Relaxed structures from a DFT study of Zr on Si's site at the Frank partial of interstitial type in Si (Fd-3m)

They can include metastable forms and reference structures, such as a clean host or a free molecule. Learned potentials proposed many of the starting structures, and made any amorphous part.

The defect in the dipole's cell (Si623Zr), relaxed in r2SCAN:
624
Lattice="20.0514 -20.3168 -0.0005 20.2121 20.3168 -0.0013 0 0 15.3992" pbc="T T T"
Si 25.358 -12.397 0.021
Si 18.645 -9.764 0.018
Si 14.137 -9.135 0.002
Si 20.891 -9.023 0.04
Si 14.142 -6.752 0.041
Si 25.566 6.798 0.04
Si 18.8 9.02 0.035
Si 21.048 9.77 0.012
Si 14.335 12.4 0.024
Si 25.372 -10.055 0.06
Si 27.657 -9.528 0.105
Si 27.652 -7.148 0.124
Si 20.908 -6.677 0.08
Si 29.918 -6.574 0.138
Si 23.182 -6.003 0.102
Si 16.375 -5.889 0.067
Si 23.211 -3.638 0.142
Si 16.384 -3.512 0.118
Si 11.798 -2.809 0.119
Si 18.66 -2.736 0.13
Si 21.036 2.749 0.122
Si 23.314 3.526 0.118
Si 16.453 3.604 0.137
Si 23.335 5.909 0.055
Si 16.497 5.98 0.097
Si 9.779 6.559 0.132
Si 18.777 6.669 0.074
Si 12.043 7.139 0.119
Si 12.04 9.519 0.105
Si 14.323 10.056 0.059
Si 29.932 -4.181 0.195
Si 25.486 -2.955 0.173
Si 18.709 -0.365 0.192
Si 20.983 0.377 0.195
Si 14.166 2.894 0.166
Si 9.758 4.162 0.176
Si 25.465 -0.567 0.302
Si 14.174 0.474 0.279
Si 11.913 -0.294 0.425
Si 27.717 0.066 0.606
Si 8.296 -1.336 1.471
Si 31.336 1.376 1.489
Si 6.008 -1.134 1.596
Si 33.636 1.162 1.609
Si 35.83 -1.937 1.744
Si 33.717 -1.101 1.673
Si 5.949 1.127 1.654
Si 3.838 1.956 1.739
Si 37.804 1.981 1.738
Si 22.082 18.35 1.731
Si 19.739 -19.147 1.753
Si 17.566 -15.994 1.841
Si 6.382 -4.763 1.838
Si 8.501 -3.631 1.838
Si 26.884 3.474 1.765
Si 22.127 16.008 1.832
Si 19.934 19.159 1.751
Si 24.118 -16.062 1.87
Si 19.76 -15.205 1.857
Si 26.443 -13.255 1.945
Si 13.093 -13.192 1.871
Si 19.755 -12.874 1.899
Si 15.274 -12.224 1.891
Si 21.989 -12.15 1.921
Si 15.278 -9.867 1.926
Si 10.811 -9.562 1.889
Si 17.505 -9.017 1.948
Si 10.855 -7.185 1.886
Si 33.326 -4.732 1.906
Si 35.618 -4.24 1.872
Si 31.229 3.697 1.853
Si 6.363 4.737 1.898
Si 33.348 4.797 1.862
Si 26.762 5.958 1.906
Si 28.837 7.227 1.876
Si 22.198 9.029 1.938
Si 28.886 9.605 1.887
Si 24.425 9.892 1.916
Si 17.704 12.156 1.918
Si 24.43 12.249 1.881
Si 19.938 12.884 1.894
Si 26.612 13.229 1.862
Si 13.25 13.257 1.949
Si 19.932 15.215 1.853
Si 28.741 -10.446 2.034
Si 22.007 -9.816 1.963
Si 24.282 -9.195 1.989
Si 31.002 -7.505 2.05
Si 24.299 -6.835 2.026
Si 17.518 -6.655 1.989
Si 12.978 -6.025 1.97
Si 19.778 -5.885 2.009
Si 12.966 -3.59 2.035
Si 24.553 2.73 1.996
Si 19.886 3.528 2.043
Si 19.922 5.892 2
Si 13.11 6.205 2.047
Si 22.186 6.665 1.977
Si 15.39 6.826 2.02
Si 8.695 7.492 2.043
Si 15.411 9.19 1.985
Si 17.686 9.819 1.957
Si 10.957 10.435 2.034
Si 26.58 -6.224 2.055
Si 26.609 -3.825 2.094
Si 19.808 -3.522 2.052
Si 22.094 -2.797 2.07
Si 15.227 -2.734 2.05
Si 22.118 -0.419 2.127
Si 17.57 0.422 2.124
Si 17.597 2.799 2.065
Si 10.793 3.156 2.136
Si 13.072 3.799 2.082
Si 28.903 -3.244 2.19
Si 15.303 -0.339 2.177
Si 24.381 0.337 2.178
Si 10.875 0.719 2.425
Si 28.82 -0.863 2.522
Si 8.822 -0.067 3.334
Si 30.844 0.074 3.346
Si 5.03 -1.924 3.543
Si 32.525 -1.584 3.593
Si 2.874 -1.157 3.646
Si 36.79 1.173 3.649
Si 7.149 1.597 3.574
Si 34.635 1.947 3.553
Si 20.752 -18.343 3.682
Si 36.834 -1.14 3.668
Si 2.838 1.155 3.664
Si 18.921 18.356 3.68
Si 20.833 -16.002 3.778
Si 23.049 -15.266 3.799
Si 16.487 -15.223 3.779
Si 23.079 -12.953 3.843
Si 16.438 -12.902 3.812
Si 18.649 -12.097 3.829
Si 11.957 -10.224 3.814
Si 9.705 -6.534 3.801
Si 5.178 -4.213 3.753
Si 9.725 -4.144 3.787
Si 32.242 -3.875 3.829
Si 7.446 3.881 3.82
Si 29.967 4.174 3.782
Si 34.536 4.239 3.775
Si 29.993 6.566 3.788
Si 25.6 6.75 3.831
Si 32.125 7.73 3.794
Si 25.594 9.155 3.826
Si 27.739 10.257 3.809
Si 21.05 12.11 3.821
Si 27.783 12.621 3.791
Si 23.262 12.921 3.802
Si 16.613 12.961 3.84
Si 23.223 15.243 3.763
Si 16.639 15.275 3.799
Si 18.855 16.013 3.773
Si 25.358 -12.398 3.872
Si 25.372 -10.057 3.912
Si 18.652 -9.758 3.87
Si 14.118 -9.16 3.853
Si 20.899 -9.012 3.891
Si 14.134 -6.768 3.892
Si 20.921 -6.662 3.931
Si 16.368 -5.897 3.918
Si 27.9 2.81 3.873
Si 23.36 3.513 3.916
Si 23.354 5.897 3.891
Si 16.499 5.98 3.947
Si 18.779 6.669 3.922
Si 18.8 9.02 3.884
Si 21.049 9.769 3.859
Si 14.323 10.055 3.909
Si 14.335 12.399 3.874
Si 27.656 -9.531 3.957
Si 27.653 -7.151 3.977
Si 29.925 -6.595 4.005
Si 23.199 -5.977 3.953
Si 23.24 -3.601 3.993
Si 16.38 -3.518 3.969
Si 25.526 -2.896 4.024
Si 11.797 -2.809 3.969
Si 18.658 -2.739 3.98
Si 18.708 -0.366 4.042
Si 20.983 0.375 4.041
Si 21.064 2.747 3.957
Si 14.167 2.894 4.016
Si 16.454 3.604 3.986
Si 9.758 4.162 4.026
Si 9.778 6.559 3.982
Si 12.043 7.139 3.97
Si 12.04 9.52 3.956
Si 29.942 -4.215 4.069
Si 25.521 -0.475 4.13
Si 14.174 0.473 4.129
Si 11.913 -0.294 4.275
Si 27.788 0.284 4.298
Si 8.294 -1.336 5.321
Si 31.373 1.351 5.335
Si 6.007 -1.133 5.446
Si 33.731 -1.111 5.518
Si 5.947 1.127 5.504
Si 33.662 1.151 5.458
Si 19.736 -19.147 5.602
Si 35.839 -1.944 5.595
Si 3.836 1.955 5.591
Si 37.801 1.981 5.585
Si 22.079 18.352 5.58
Si 19.931 19.159 5.601
Si 24.12 -16.063 5.72
Si 17.571 -15.994 5.696
Si 19.764 -15.203 5.711
Si 13.083 -13.202 5.715
Si 19.758 -12.872 5.75
Si 15.266 -12.228 5.738
Si 10.808 -9.569 5.737
Si 10.854 -7.19 5.734
Si 6.381 -4.763 5.687
Si 35.622 -4.245 5.723
Si 8.5 -3.631 5.687
Si 31.187 3.654 5.685
Si 6.364 4.737 5.748
Si 33.307 4.788 5.693
Si 28.842 7.214 5.723
Si 28.887 9.595 5.731
Si 24.434 12.236 5.724
Si 19.937 12.884 5.742
Si 26.61 13.228 5.71
Si 19.932 15.216 5.702
Si 22.125 16.011 5.68
Si 26.444 -13.255 5.796
Si 21.992 -12.146 5.771
Si 15.274 -9.871 5.775
Si 22.012 -9.811 5.813
Si 24.287 -9.186 5.838
Si 17.503 -9.017 5.797
Si 17.518 -6.656 5.838
Si 12.976 -6.029 5.819
Si 33.328 -4.731 5.755
Si 26.747 3.591 5.826
Si 19.928 5.89 5.845
Si 26.728 6.033 5.787
Si 22.195 6.659 5.814
Si 22.202 9.023 5.782
Si 15.411 9.19 5.835
Si 17.685 9.82 5.806
Si 24.433 9.873 5.751
Si 17.703 12.155 5.767
Si 13.251 13.258 5.8
Si 28.742 -10.446 5.885
Si 31.005 -7.513 5.911
Si 24.307 -6.823 5.874
Si 26.588 -6.207 5.903
Si 19.78 -5.883 5.858
Si 26.621 -3.8 5.94
Si 12.965 -3.592 5.884
Si 19.812 -3.519 5.9
Si 22.099 -2.79 5.919
Si 15.226 -2.735 5.9
Si 24.482 2.744 5.873
Si 17.606 2.798 5.909
Si 19.901 3.526 5.88
Si 13.07 3.799 5.93
Si 13.11 6.205 5.897
Si 15.39 6.827 5.868
Si 8.696 7.492 5.893
Si 10.959 10.43 5.891
Si 28.9 -3.162 6.006
Si 22.126 -0.413 5.973
Si 15.303 -0.34 6.026
Si 24.394 0.348 6.023
Si 17.57 0.422 5.973
Si 10.792 3.155 5.985
Si 28.81 -0.721 6.306
Si 10.875 0.719 6.274
Si 8.822 -0.066 7.182
Si 30.857 0.081 7.204
Si 5.028 -1.922 7.392
Si 32.531 -1.582 7.438
Si 7.148 1.597 7.424
Si 34.642 1.943 7.405
Si 20.747 -18.343 7.533
Si 2.872 -1.157 7.497
Si 36.835 -1.141 7.52
Si 2.834 1.155 7.515
Si 36.797 1.173 7.502
Si 18.921 18.355 7.533
Si 20.839 -16.002 7.628
Si 23.054 -15.264 7.649
Si 16.467 -15.226 7.62
Si 9.705 -6.536 7.648
Si 5.176 -4.21 7.6
Si 9.724 -4.146 7.635
Si 29.966 4.171 7.635
Si 34.508 4.235 7.609
Si 29.989 6.563 7.642
Si 32.123 7.726 7.641
Si 27.782 12.618 7.638
Si 23.26 12.922 7.641
Si 23.221 15.244 7.606
Si 18.856 16.012 7.624
Si 23.082 -12.951 7.692
Si 16.433 -12.904 7.658
Si 25.361 -12.394 7.721
Si 18.646 -12.098 7.677
Si 11.955 -10.227 7.663
Si 18.651 -9.758 7.718
Si 14.117 -9.162 7.701
Si 20.899 -9.01 7.74
Si 14.133 -6.77 7.74
Si 32.244 -3.87 7.677
Si 7.446 3.88 7.67
Si 25.572 6.777 7.714
Si 18.8 9.02 7.731
Si 25.584 9.175 7.686
Si 21.049 9.767 7.703
Si 27.74 10.253 7.655
Si 21.05 12.109 7.668
Si 14.336 12.4 7.725
Si 16.614 12.959 7.692
Si 16.641 15.273 7.65
Si 25.375 -10.051 7.76
Si 27.66 -9.523 7.805
Si 27.655 -7.141 7.824
Si 20.922 -6.659 7.78
Si 29.919 -6.56 7.843
Si 23.201 -5.972 7.802
Si 16.368 -5.898 7.766
Si 23.243 -3.596 7.842
Si 16.381 -3.518 7.817
Si 11.796 -2.81 7.818
Si 18.659 -2.738 7.828
Si 21.043 2.749 7.816
Si 27.896 2.826 7.799
Si 23.326 3.527 7.795
Si 16.452 3.603 7.829
Si 23.335 5.908 7.752
Si 16.499 5.979 7.794
Si 9.779 6.557 7.832
Si 18.779 6.668 7.766
Si 12.044 7.135 7.821
Si 12.042 9.514 7.809
Si 14.323 10.056 7.76
Si 29.933 -4.159 7.897
Si 25.529 -2.887 7.872
Si 18.71 -0.366 7.89
Si 20.986 0.376 7.889
Si 14.166 2.894 7.862
Si 9.758 4.162 7.876
Si 25.516 -0.464 7.983
Si 14.173 0.473 7.978
Si 11.912 -0.294 8.124
Si 27.773 0.309 8.151
Si 8.295 -1.335 9.169
Si 31.378 1.36 9.189
Si 6.007 -1.134 9.295
Si 33.666 1.154 9.311
Si 35.834 -1.942 9.446
Si 33.724 -1.108 9.371
Si 5.947 1.127 9.354
Si 3.837 1.955 9.439
Si 37.797 1.98 9.441
Si 22.08 18.349 9.432
Si 19.734 -19.147 9.456
Si 17.568 -15.994 9.535
Si 6.381 -4.759 9.534
Si 8.5 -3.629 9.535
Si 31.183 3.66 9.544
Si 33.306 4.791 9.543
Si 22.127 16.006 9.53
Si 19.932 19.158 9.453
Si 24.121 -16.063 9.571
Si 19.762 -15.203 9.554
Si 26.444 -13.254 9.645
Si 13.083 -13.2 9.563
Si 19.759 -12.872 9.596
Si 15.267 -12.227 9.586
Si 21.993 -12.145 9.619
Si 15.275 -9.87 9.623
Si 10.81 -9.567 9.586
Si 17.503 -9.017 9.645
Si 10.854 -7.189 9.583
Si 33.326 -4.728 9.605
Si 35.621 -4.244 9.572
Si 6.365 4.737 9.598
Si 28.842 7.221 9.576
Si 22.193 9.033 9.633
Si 28.887 9.601 9.581
Si 24.416 9.905 9.596
Si 17.705 12.155 9.619
Si 24.425 12.258 9.57
Si 19.939 12.882 9.592
Si 26.609 13.234 9.554
Si 13.25 13.261 9.65
Si 19.933 15.214 9.552
Si 28.742 -10.445 9.733
Si 22.013 -9.81 9.661
Si 24.288 -9.184 9.686
Si 31.002 -7.5 9.747
Si 24.308 -6.82 9.723
Si 17.518 -6.655 9.687
Si 12.976 -6.028 9.668
Si 19.781 -5.882 9.707
Si 12.965 -3.592 9.733
Si 19.811 -3.519 9.749
Si 15.225 -2.736 9.748
Si 24.464 2.745 9.74
Si 19.872 3.529 9.728
Si 26.726 3.611 9.725
Si 19.916 5.893 9.696
Si 26.722 6.055 9.656
Si 13.112 6.203 9.747
Si 22.179 6.669 9.671
Si 15.392 6.826 9.717
Si 8.696 7.493 9.742
Si 15.412 9.19 9.685
Si 17.687 9.818 9.656
Si 10.957 10.438 9.734
Si 26.589 -6.203 9.751
Si 26.621 -3.793 9.789
Si 22.099 -2.789 9.769
Si 22.121 -0.413 9.825
Si 17.569 0.421 9.821
Si 17.589 2.798 9.757
Si 10.794 3.155 9.835
Si 13.073 3.798 9.78
Si 28.897 -3.144 9.858
Si 15.302 -0.341 9.875
Si 24.387 0.349 9.879
Si 10.875 0.719 10.124
Si 28.801 -0.695 10.169
Si 8.822 -0.067 11.032
Si 30.851 0.1 11.059
Si 5.03 -1.924 11.242
Si 32.517 -1.575 11.29
Si 2.875 -1.159 11.346
Si 7.149 1.597 11.273
Si 34.63 1.946 11.264
Si 20.751 -18.343 11.383
Si 36.831 -1.141 11.371
Si 2.837 1.154 11.364
Si 36.787 1.172 11.358
Si 34.526 4.241 11.449
Si 18.919 18.355 11.384
Si 20.833 -16.002 11.475
Si 23.05 -15.265 11.497
Si 16.481 -15.223 11.464
Si 23.08 -12.952 11.541
Si 16.44 -12.901 11.504
Si 18.651 -12.097 11.524
Si 11.958 -10.22 11.513
Si 9.706 -6.528 11.496
Si 5.178 -4.213 11.452
Si 9.724 -4.141 11.483
Si 32.241 -3.867 11.528
Si 7.447 3.88 11.52
Si 29.971 4.191 11.5
Si 29.994 6.582 11.495
Si 25.546 6.837 11.549
Si 32.131 7.734 11.49
Si 25.57 9.217 11.524
Si 27.736 10.272 11.499
Si 21.05 12.111 11.521
Si 27.781 12.632 11.484
Si 23.262 12.922 11.499
Si 16.614 12.961 11.542
Si 23.223 15.243 11.461
Si 16.639 15.276 11.5
Si 18.856 16.012 11.474
Si 25.359 -12.396 11.57
Si 25.373 -10.054 11.609
Si 18.652 -9.757 11.566
Si 14.119 -9.158 11.55
Si 20.9 -9.01 11.588
Si 14.133 -6.767 11.589
Si 20.922 -6.66 11.629
Si 16.368 -5.897 11.615
Si 23.276 3.53 11.636
Si 23.325 5.916 11.603
Si 16.497 5.98 11.646
Si 18.776 6.669 11.621
Si 18.799 9.02 11.584
Si 21.048 9.77 11.559
Si 14.323 10.056 11.608
Si 14.335 12.4 11.573
Si 27.658 -9.527 11.653
Si 27.653 -7.146 11.671
Si 29.918 -6.569 11.686
Si 23.201 -5.974 11.651
Si 29.933 -4.174 11.736
Si 23.239 -3.598 11.692
Si 16.379 -3.518 11.666
Si 25.526 -2.892 11.724
Si 11.798 -2.808 11.667
Si 18.656 -2.74 11.677
Si 18.706 -0.368 11.74
Si 20.981 0.374 11.741
Si 21.01 2.748 11.657
Si 14.166 2.893 11.715
Si 27.883 2.859 11.701
Si 16.452 3.604 11.684
Si 9.76 4.162 11.726
Si 9.779 6.559 11.682
Si 12.044 7.139 11.669
Si 12.041 9.52 11.654
Si 25.502 -0.467 11.842
Si 14.174 0.473 11.828
Si 11.913 -0.293 11.974
Si 27.754 0.307 12.038
Si 8.296 -1.336 13.02
Si 6.008 -1.134 13.145
Si 31.343 1.379 13.056
Si 33.71 -1.096 13.221
Si 5.949 1.127 13.203
Si 33.643 1.168 13.174
Si 19.737 -19.147 13.304
Si 35.824 -1.934 13.297
Si 3.838 1.955 13.289
Si 37.801 1.981 13.289
Si 22.082 18.35 13.281
Si 19.934 19.159 13.302
Si 24.119 -16.063 13.419
Si 17.566 -15.994 13.387
Si 19.76 -15.204 13.405
Si 13.098 -13.187 13.409
Si 19.756 -12.873 13.447
Si 15.279 -12.223 13.433
Si 10.813 -9.553 13.434
Si 10.855 -7.178 13.431
Si 6.382 -4.762 13.387
Si 35.618 -4.238 13.422
Si 8.501 -3.631 13.387
Si 31.215 3.709 13.405
Si 6.363 4.737 13.448
Si 33.345 4.802 13.386
Si 28.846 7.257 13.42
Si 28.884 9.628 13.424
Si 24.429 12.251 13.43
Si 19.938 12.884 13.443
Si 26.612 13.229 13.41
Si 19.933 15.215 13.402
Si 22.127 16.008 13.382
Si 26.444 -13.254 13.494
Si 21.99 -12.148 13.469
Si 15.279 -9.865 13.471
Si 22.009 -9.814 13.511
Si 24.285 -9.191 13.535
Si 17.506 -9.016 13.494
Si 17.518 -6.654 13.536
Si 12.979 -6.022 13.518
Si 33.325 -4.729 13.453
Si 26.57 3.759 13.519
Si 19.917 5.893 13.55
Si 26.694 6.148 13.478
Si 22.18 6.669 13.529
Si 22.196 9.032 13.488
Si 15.411 9.19 13.535
Si 17.686 9.819 13.508
Si 24.422 9.895 13.463
Si 17.704 12.156 13.469
Si 13.25 13.26 13.498
Si 28.741 -10.445 13.582
Si 31.001 -7.502 13.596
Si 24.302 -6.83 13.572
Si 26.584 -6.218 13.599
Si 19.779 -5.884 13.557
Si 26.611 -3.814 13.638
Si 12.966 -3.588 13.583
Si 19.808 -3.52 13.598
Si 22.094 -2.795 13.62
Si 15.227 -2.734 13.599
Si 24.401 2.745 13.567
Si 17.594 2.799 13.613
Si 19.882 3.529 13.591
Si 13.072 3.799 13.631
Si 13.111 6.205 13.597
Si 15.39 6.826 13.569
Si 8.696 7.493 13.591
Si 10.957 10.437 13.583
Si 28.895 -3.189 13.695
Si 22.12 -0.415 13.678
Si 15.303 -0.339 13.726
Si 24.389 0.34 13.744
Si 17.569 0.422 13.673
Si 10.793 3.156 13.685
Si 10.876 0.719 13.974
Si 28.765 -0.764 14.074
Si 8.823 -0.067 14.883
Si 30.824 0.077 14.905
Zr 28.337 2.474 14.927
Si 5.031 -1.924 15.092
Si 32.523 -1.585 15.144
Si 7.15 1.597 15.123
Si 34.638 1.948 15.114
Si 20.752 -18.343 15.232
Si 2.875 -1.158 15.196
Si 36.834 -1.139 15.218
Si 2.838 1.155 15.213
Si 36.793 1.173 15.204
Si 18.92 18.355 15.231
Si 20.833 -16.001 15.326
Si 23.05 -15.265 15.347
Si 16.478 -15.225 15.319
Si 9.707 -6.533 15.349
Si 5.178 -4.213 15.303
Si 9.725 -4.144 15.335
Si 34.523 4.24 15.314
Si 30.055 6.731 15.339
Si 32.183 7.802 15.34
Si 27.783 12.624 15.34
Si 23.223 15.244 15.312
Si 16.638 15.278 15.349
Si 18.855 16.013 15.323
Si 23.079 -12.952 15.391
Si 16.434 -12.904 15.359
Si 18.645 -12.102 15.376
Si 11.981 -10.174 15.363
Si 32.241 -3.875 15.378
Si 7.446 3.88 15.369
Si 30.092 4.422 15.38
Si 25.581 9.189 15.394
Si 27.74 10.26 15.36
Si 21.05 12.112 15.371
Si 23.262 12.922 15.352
Si 16.613 12.962 15.391
